First-principles data

[r2SCAN+rVV10] Zr₂Se₃S (Pmn2₁, No. 31): area-normalized exfoliation energy = 17.2 meV/Å^2, layer exfoliation energy (ΔE_exf) = 70 meV/atom, ΔV_vac across the monolayer = 0.04 eV, overall nucleus-to-nucleus thickness of the 2D sheet = 3.17 angstrom
[r²SCAN] Ba₁₀Cu₅O₁₇ (P1̄, No. 2), (010) face, top layer Cu, then BaO: WF = 3.6 eV
[r2SCAN+rVV10 on a learned potential's paths] Eu4OBr6 (P63mc), Br migration by the vacancy mechanism, charge: -1, path: the easiest: E_mig = 0.51 eV
[r²SCAN] MgIn₂N₂ (R3̄m, No. 166), (0001) face, top layer In, then N, from the bulk band edges: CBM depth below vacuum = 4.6 eV
[r²SCAN] Ca₄RuO₆ (R3̄c, No. 167), (011̄2) face, top layer O, then 2 Ca, from the bulk band edges: ionization potential = 3.7 eV
[r2SCAN with HSE06 band edges] Nb₂NiRuSn₂ (I4̄2d, No. 122), substitutional germanium impurity at the tin site, under the most favorable growth conditions for the defect: defect formation energy of the 0 charge state for E_F at the valence band edge = 0.42 eV
[r2SCAN+rVV10 with HSE06 band edges] CsSnSe₃ (P1̄, No. 2), substitutional phosphorus impurity at the selenium site, 2i site at (0.19, 0.62, 0.61): zero-phonon line energy E_ZPL for capture of a hole by the defect with charge -1 = 1.39 eV, reorganization energy for hole capture by the q = -1 defect = 0.38 eV, mean phonon energy of the q → q + 1 hole-capture transition with q = -1 = 25 meV, lower bound on the electron–phonon coupling strength (Huang–Rhys S) for hole capture at defect charge -1 = 15.6, classical barrier ΔE_b for non-radiative hole capture in the -1 charge state = 0.65 eV, photoluminescence peak energy for radiative recombination of a valence-band hole with the defect in charge state -1 = 1.00 eV
[r2SCAN+rVV10] tin hexaselenohypodiphosphate (P2₁/c, No. 14), self-trapped electron polaron (remark: no self-trapped carrier was found): polaron stabilization energy = 0.00 eV
[HSE] beta-Ga2O3 (C2/m), C on O's site next to Zr on Ga's site (remark: C_O–Zr_Ga(+4) has rearranged away from the named sites; C_O–Zr_Ga(+4) may not be converged): ε(4+/+) − E_v = 2.05 eV, E_c − ε(4+/+) = 2.13 eV
[r2SCAN+rVV10] strontium phosphinate (C2/c, No. 15), (110) face, top layer H, then a half layer of O and P: mean of the two principal surface stresses (tension positive) = 0.2 N/m
[r2SCAN with HSE06 band edges] Cu3PSe3S (Cm), Cu vacancy, site 2a at 0 0 0, in the growth that favours it most: defect formation energy of the 0 charge state for E_F at the valence band edge = 0.23 eV, defect formation energy of the -1 charge state for E_F at the valence band edge = 0.27 eV
[r2SCAN with HSE06 band edges] magnesium pyrovanadate (P1̄, No. 2), magnesium-on-vanadium antisite defect, 2i site at (0.36, 0.29, 0.86): ε(2−/3−) − E_v = 3.33 eV, E_c − ε(2−/3−) = 0.99 eV